First-principles data

C₉H₁₆N₂O₃ (P1̄, no. 2)
functional: r2SCAN+rVV10
hole effective mass at 27° from the a* axis: 13 m_0
effective mass of holes at 18° to the b-axis: 22 m_0
hole effective mass at 10° from the normal to the ab plane: 43 m_0

MnBa₂N₃ (Cmce, no. 64)
functional: r2SCAN
hole effective mass along [100]: 0.63 m_0
mh* (∥ c): 2.4 m_0
hole effective mass along b: 3.4 m_0